DFT results

monoclinic HfMoPt4Si6 (Pm), gallium-on-silicon substitution (next to 2 Hf, 2 Mo and 2 Pt), 1 in 12
functional: GGA-PBEsol
density of states within about 0.4 eV of the Fermi level: 0.321 states/eV per atom

tetragonal AlAu2GaY (P4/nmm), neutral gold vacancy (4-fold site), 30-atom cell
functional: r²SCAN
density of states within about 0.4 eV of the Fermi level: 0.447 states/eV per atom

trigonal MoTa2 (P-3m1), neutral tantalum-on-molybdenum antisite, 36-atom cell
functional: TASK
density of states within about 0.4 eV of the Fermi level: 0.905 states/eV per atom

TaMoC2 (P2)
functional: r²SCAN+SOC
density of states within about 0.4 eV of the Fermi level: 0.565 states/eV per atom

monoclinic Mo3S2Te6W (Pm), neutral molybdenum vacancy (site 1 of 3), 24-atom cell
functional: HSE06+D3(BJ)
density of states within about 0.4 eV of the Fermi level: 0.268 states/eV per atom

tetragonal Nb4O5 (P4_2/nmc), titanium-on-niobium substitution, 1 in 16
functional: GGA-PBEsol
density of states within about 0.4 eV of the Fermi level: 0.359 states/eV per atom

pyrochlore Ir2La2O7
functional: HSE
density of states within about 0.4 eV of the Fermi level: 0.321 states/eV per atom

monoclinic S4Se4TaW3 (Pm), bismuth-on-tungsten substitution (site 3 of 3), 1 in 6
functional: r²SCAN+D3(BJ)
density of states within about 0.4 eV of the Fermi level: 0.380 states/eV per atom

hexagonal molybdenum mononitride (P6_3/mmc), tantalum-on-molybdenum substitution (site 2 of 2), 1 in 16
functional: N12
density of states within about 0.4 eV of the Fermi level: 0.407 states/eV per atom

mitrofanovite Pt3Te4 (R-3m), Pd substituting for Pt (next to 6 Te), 16.7% Pd
functional: rev-vdW-DF2
density of states within about 0.4 eV of the Fermi level: 0.346 states/eV per atom

tetragonal Co2CuRu (P4/mmm)
functional: MS-B86bl
density of states within about 0.4 eV of the Fermi level: 0.691 states/eV per atom
spin polarisation near the Fermi level: -18.04 %
largest spin moment on one atom: 1.978 μB

hexagonal Ga4Mg7 (P-6m2), tin-on-gallium substitution (11-fold site), 1 in 12
functional: r²SCAN+SOC
density of states within about 0.4 eV of the Fermi level: 0.281 states/eV per atom

trigonal calcium digermanide (P-3m1), neutral germanium vacancy (site 2 of 4), 36-atom cell
functional: r²SCAN+SOC
density of states within about 0.4 eV of the Fermi level: 0.185 states/eV per atom

tetragonal AlHfInTi (P4mm), neutral indium vacancy, 32-atom cell
functional: GGA-PBEsol
density of states within about 0.4 eV of the Fermi level: 0.815 states/eV per atom

trigonal Al2C2Ti3V (P-3m1)
functional: r²SCAN+SOC
density of states within about 0.4 eV of the Fermi level: 0.427 states/eV per atom

D03 trimanganese silicide, rhodium-on-silicon substitution, 1 in 8
functional: r²SCAN
density of states within about 0.4 eV of the Fermi level: 0.593 states/eV per atom
spin polarisation near the Fermi level: 39.82 %
net spin moment of the cell: 55.12 μB
largest spin moment on one atom: 3.263 μB

hexagonal N5TaW4 (P-6m2), selenium-on-nitrogen substitution (site 1 of 3), 1 in 20
functional: GGA-PBEsol
density of states within about 0.4 eV of the Fermi level: 0.430 states/eV per atom

orthorhombic Al2Ti (Pmmn), neutral hydrogen interstitial defect, 24-atom cell
functional: TPSS
density of states within about 0.4 eV of the Fermi level: 0.677 states/eV per atom

θ-Al2Cu (I4/mcm)
functional: r²SCAN
density of states within about 0.4 eV of the Fermi level: 0.319 states/eV per atom

Ta3Au2 (I4/mmm)
functional: HSE
density of states within about 0.4 eV of the Fermi level: 0.456 states/eV per atom

PtCu2Al (I-4m2)
functional: r²SCAN
density of states within about 0.4 eV of the Fermi level: 0.328 states/eV per atom

rhombohedral Al4Pt2Ru (R-3m), silver-on-platinum substitution, 1 in 8
functional: r²SCAN+rVV10
remark: doubtful
density of states within about 0.4 eV of the Fermi level: 0.211 states/eV per atom

Hf4SiN2 (Cmcm)
functional: HSE12s
density of states within about 0.4 eV of the Fermi level: 0.302 states/eV per atom

orthorhombic HfIn6Ti5 (Immm)
functional: MVS
density of states within about 0.4 eV of the Fermi level: 0.789 states/eV per atom

triclinic Ag10BaZn2 (P-1), neutral silver vacancy (site 6 of 6), 26-atom cell
functional: HSE
density of states within about 0.4 eV of the Fermi level: 0.293 states/eV per atom

monoclinic Cu7Ni (P2/m)
functional: vdW-DF-C09
density of states within about 0.4 eV of the Fermi level: 0.440 states/eV per atom

monoclinic Ni3Pt5Si8 (Pm), neutral silicon vacancy (site 7 of 8), 32-atom cell
functional: vdW-DF3-opt2
density of states within about 0.4 eV of the Fermi level: 0.272 states/eV per atom

MgScZn3 (P21/m), neutral Mg-on-Zn antisite (3-fold site), 40-atom cell
functional: HSE
density of states within about 0.4 eV of the Fermi level: 0.385 states/eV per atom

La2Pt3GaSi4 (P-4m2)
functional: BEEF-vdW
density of states within about 0.4 eV of the Fermi level: 0.343 states/eV per atom

rhombohedral CGeSi3 (R-3m), neutral silicon-on-carbon antisite, 40-atom cell
functional: HSE
density of states within about 0.4 eV of the Fermi level: 0.028 states/eV per atom

Ca2FeIr4Ge3 (P-4m2)
functional: GGA-PBEsol
remark: not the ground state
density of states within about 0.4 eV of the Fermi level: 0.557 states/eV per atom
spin polarisation near the Fermi level: -23.02 %
largest spin moment on one atom: 2.626 μB

tetragonal Ca2Ga4Pt3Rh (P-4m2), neutral platinum vacancy (4-fold site), 30-atom cell
functional: HSE
density of states within about 0.4 eV of the Fermi level: 0.339 states/eV per atom